Simulation summary

| Crystal | Symmetry | System | Theory | Remark | Result |
|---|---|---|---|---|---|
| C14H14N4O4 | P-1 | - | r²SCAN | doubtful | mean electron effective mass 4.15 m_e |
| strontium mercury phosphide Sr3Hg2P4 | C2/m | - | PBEsol | - | volume 24.0 Å³/atom |
| intermetallic Hf2Mo3Fe | R-3m | - | PBEsol+DMFT | - | largest lasting moment of a d shell in the paramagnet 0.778 μB; largest instantaneous moment of a d shell 1.983 μB; mass enhancement of the quasiparticles 1.476 |
| Ta2Si | I4/mcm | +2.4% uniaxial strain along [110], other dimensions held | HSE06 | - | density of states within about 0.2 eV of the Fermi level 0.391 states/eV per atom |
| C12H24As2Te2 | P-1 | - | MS-PBEl | doubtful: it includes the strain energy of another functional's geometry | formation energy -0.03 eV/atom |
| PbS2 | P63mc | - | r²SCAN+rVV10 | doubtful: the gap is so narrow that the bands may be inverted | hole mass (harmonic mean over directions) 1.004 m_e |
| intermetallic MnPt7 | Cmmm | biaxially strained by +1.5% in the (001) plane | r²SCAN | - | density of states within about 0.2 eV of the Fermi level 1.000 states/eV per atom; spin polarisation near the Fermi level 12.73 %; largest spin moment on one atom 3.939 μB |
| BaPtGe2 | R-3m | - | optB88-vdW | doubtful: it includes the strain energy of another functional's geometry | formation energy -0.73 eV/atom |
| intermetallic ThBi | R-3m | - | LDA | doubtful: it includes the strain energy of another functional's geometry | energy relative to the CsCl type structure 307.4 meV/atom |
| CoInSn | F-43m | - | PBEsol | - | volume 18.9 Å³/atom |
| tantalum cobalt nickel silicide Ta3CoNi2Si3 | P3m1 | - | MACE-MPA-0 (machine-learned potential) | - | shear modulus (Hill average) 58.78 GPa; Young's modulus (Hill average) 160.1 GPa; elastic constant C11 261.8 GPa; elastic constant C12 156.1 GPa; elastic constant C13 160.0 GPa; elastic constant C33 257.9 GPa |
| C12H9NOS2 | P2_1/c | - | HSE06+D3 | - | shortest distance from N to its first shell of neighbours 1.368 Å; longest distance from N to its first shell of neighbours 1.440 Å |